{"compound": "(10-10)-oriented Zn6HfSc2 surface", "space_group": "P6/mmm", "system": "film thickness 12.9 Å", "method": "HISS", "calculated band gap [eV]": 0.00}